Simulation summary

With HSE06//r2SCAN+rVV10, we obtain for the removal of one surface atom as SiF4(g) on half-OH, half-H terminated Si(100)-(2×1) surface (one of each per dimer, every OH on the same side of the row) with F in place of 3.4 OH per nm² (1.18 nm² supercell) (remark: not checked against measurements; an upper bound) an energy required for removal at the least strongly held site found, any ligands being taken from the surface of 4.97 eV.
With rev-vdW-DF2//r2SCAN+rVV10, we obtain for the removal of one surface atom as H2O(g) on initially clean monoclinic HfO2(-111) with 6.9 HCl per nm² adsorbed (1.31 nm² supercell) (remark: not checked against measurements; a rebuilt layer, which a real surface needn't reach; an upper bound) an energy required for removal at the least strongly held site found, any ligands being taken from the surface of 1.25 eV.
With r2SCAN+rVV10, we obtain for the removal of one surface atom as MoO3(g) on single-layer MoS2 sheet with 11.5 sulfur atoms removed per square nanometer and 2 O put in place of each (1.40 nm² supercell) (remark: not checked against measurements; a rebuilt layer, which a real surface needn't reach; an upper bound) an energy required for removal at the least strongly held site found, any ligands being taken from the surface of 6.06 eV.
Calculations on the removal of one surface atom as MgF2(g) on originally bare MgO(100) in which 2.8 O per nm² were replaced by 2 F apiece (1.41 nm² supercell) with r2SCAN+rVV10 (remark: not checked against measurements; a rebuilt layer, which a real surface needn't reach; an upper bound) yield an energy required for removal at the least strongly held site found, any ligands being taken from the surface of 5.33 eV.
With r2SCAN+rVV10, we obtain for the removal of one surface atom as MoF2(g) on F-adsorbed Mo(100) (θ = 30.3 F/nm², initially adsorbate-free surface) (0.79 nm² supercell) (remark: not checked against measurements; a rebuilt layer, which a real surface needn't reach; an upper bound; its electronic state is in doubt; r2SCAN+rVV10's magnetism here may be an artefact) an energy required for removal at the least strongly held site found, any ligands being taken from the surface of 4.81 eV.
Calculations on the removal of one surface atom as H2O(g) on initially bare anatase TiO2(101), after adsorbing 3.4 HF per nm² (1.16 nm² cell) with r2SCAN+rVV10 (remark: not checked against measurements; a rebuilt layer, which a real surface needn't reach; an upper bound) yield an energy required for removal at the least strongly held site found, any ligands being taken from the surface of 1.16 eV.
With r2SCAN+rVV10, we obtain for the removal of one surface atom as Cu(g) on bare Cu(110) (0.72 nm² cell) (remark: not checked against measurements; an upper bound) an energy required for removal at the least strongly held site found, any ligands being taken from the surface of 4.51 eV.
Calculations on the removal of one surface atom as TaCl5(g) on clean (100) surface of cubic TaN after uptake of 15.6 Cl atoms/nm² (0.77 nm² supercell) with rev-vdW-DF2//r2SCAN+rVV10 (remark: not checked against measurements; a rebuilt layer, which a real surface needn't reach; an upper bound; r2SCAN+rVV10's magnetism here may be an artefact; the slab may be too thin; the starting surface has a lower form) yield an energy required for removal at the least strongly held site found, any ligands being taken from the surface of 6.15 eV.
With r2SCAN+rVV10, we obtain for the removal of one surface atom as SiBr4(g) on initially bare Si0.5Ge0.5(100), with buckled dimers (p(2×2)), after adsorbing 9.8 Br per nm² (1.23 nm² supercell) (remark: not checked against measurements; a rebuilt layer, which a real surface needn't reach; an upper bound; one random arrangement of the alloy) an energy required for removal at the least strongly held site found, any ligands being taken from the surface of 0.70 eV.
With RPBE//r2SCAN+rVV10, we obtain for the removal of one surface atom as GeH2(g) on clean p(2×2)-reconstructed Ge(100) surface with asymmetric (buckled) dimers after uptake of 12.5 H atoms/nm² (1.28 nm² supercell) (remark: not checked against measurements; a rebuilt layer, which a real surface needn't reach; an upper bound) an energy required for removal at the least strongly held site found, any ligands being taken from the surface of 1.66 eV.
With r2SCAN+rVV10, we obtain for the removal of one surface atom as H2O(g) on restructured a-SiO2 with OH groups after adsorption of 0.7 HF molecules per nm² (1.45 nm² supercell) (remark: not checked against measurements; a rebuilt layer, which a real surface needn't reach; an upper bound; one patch of a glass that a learned potential made) an energy required for removal at the least strongly held site found, any ligands being taken from the surface of 0.99 eV.
With rev-vdW-DF2//r2SCAN+rVV10, we obtain for the removal of one surface atom as AlCl(g) on initially bare Al(110), after adsorbing 4.4 Cl per nm² (0.90 nm² cell) (remark: not checked against measurements; an upper bound) an energy required for removal at the least strongly held site found, any ligands being taken from the surface of 2.00 eV.
Calculations on the removal of one surface atom as GaF3(g) on GaN (0001) face bearing NH3 on one in four first-layer Ga atoms and NH2 on all the others, once F has displaced 8.6 NH2/nm² (1.05 nm² supercell) with rev-vdW-DF2//r2SCAN+rVV10 (remark: not checked against measurements; an upper bound; the polar slab has an unscreened field) yield an energy required for removal at the least strongly held site found, any ligands being taken from the surface of 6.60 eV.
Calculations on the removal of one surface atom as W(g) on initially bare W(110), after adsorbing 1.2 F per nm² (0.85 nm² cell) with r2SCAN+rVV10 (remark: not checked against measurements; an upper bound) yield an energy required for removal at the least strongly held site found, any ligands being taken from the surface of 9.71 eV.
Calculations on the removal of one surface atom as GaF3(g) on rearranged form of fluorinated β-Ga2O3(010), with terminal F and bridging F, after replacing 2.2 O per nm² by 2 F each (1.37 nm² cell) with rev-vdW-DF2//r2SCAN+rVV10 (remark: not checked against measurements; a rebuilt layer, which a real surface needn't reach; an upper bound) yield an energy required for removal at the least strongly held site found, any ligands being taken from the surface of 2.89 eV.
Calculations on the removal of one surface atom as AlCl3(g) on AlN(10-10) slab, initially bare, with Cl surface coverage of 4.3 atoms per square nanometre (0.93 nm² supercell) with r2SCAN+rVV10 (remark: not checked against measurements; a rebuilt layer, which a real surface needn't reach; an upper bound) yield an energy required for removal at the least strongly held site found, any ligands being taken from the surface of 7.30 eV.
With RPBE//r2SCAN+rVV10, we obtain for the removal of one surface atom as Ir(g) on N-adsorbed Ir(111) (θ = 11.8 N/nm², initially adsorbate-free surface) (0.76 nm² supercell) (remark: not checked against measurements; an upper bound) an energy required for removal at the least strongly held site found, any ligands being taken from the surface of 7.35 eV.
With r2SCAN+rVV10, we obtain for the removal of one surface atom as TiF(g) on TiN(100) slab, initially bare, with F surface coverage of 2.8 atoms per square nanometre (0.71 nm² supercell) (remark: not checked against measurements; an upper bound) an energy required for removal at the least strongly held site found, any ligands being taken from the surface of 7.67 eV.
Calculations on the removal of one surface atom as Ni(g) on H-adsorbed Ni(110) (θ = 17.7 H/nm², initially adsorbate-free surface) (0.68 nm² supercell) with rev-vdW-DF2//r2SCAN+rVV10 (remark: not checked against measurements; an upper bound; its electronic state is in doubt) yield an energy required for removal at the least strongly held site found, any ligands being taken from the surface of 5.18 eV.
With RPBE//r2SCAN+rVV10, we obtain for the removal of one surface atom as InBr3(g) on otherwise bare In2O3(111) slab in the bixbyite structure carrying 5.1 adsorbed HBr per nm² (1.78 nm² supercell) (remark: not checked against measurements; a rebuilt layer, which a real surface needn't reach; an upper bound) an energy required for removal at the least strongly held site found, any ligands being taken from the surface of 0.65 eV.
Calculations on the removal of one surface atom as Ni(g) on initially bare NiAl(110), after adsorbing 26.0 F per nm² (0.92 nm² cell) with RPBE//r2SCAN+rVV10 (remark: not checked against measurements; a rebuilt layer, which a real surface needn't reach; an upper bound) yield an energy required for removal at the least strongly held site found, any ligands being taken from the surface of 4.15 eV.
Calculations on the removal of one surface atom as Ni(g) on (010) surface of NiSi (indexed in Pnma with b as the shortest axis), initially clean, following adsorption of 14.2 hydrogen atoms per nm² (1.13 nm² supercell) with r2SCAN+rVV10 (remark: not checked against measurements; a rebuilt layer, which a real surface needn't reach; an upper bound; the starting surface has a lower form) yield an energy required for removal at the least strongly held site found, any ligands being taken from the surface of 5.93 eV.
Calculations on the removal of one surface atom as SnCl4(g) on surface obtained from bare rutile SnO2(110) by removing 4.7 O per nm² and incorporating 2 Cl for every O lost (1.29 nm² supercell) with rev-vdW-DF2//r2SCAN+rVV10 (remark: not checked against measurements; an upper bound; sensitive to the slab's thickness) yield an energy required for removal at the least strongly held site found, any ligands being taken from the surface of 3.39 eV.
With RPBE//r2SCAN+rVV10, we obtain for the removal of one surface atom as ZnCl2(g) on restructured a-InGaZnO4 with OH groups after adsorption of 3.4 HCl molecules per nm² (1.16 nm² supercell) (remark: not checked against measurements; a rebuilt layer, which a real surface needn't reach; an upper bound; one patch of a glass that a learned potential made) an energy required for removal at the least strongly held site found, any ligands being taken from the surface of 0.92 eV.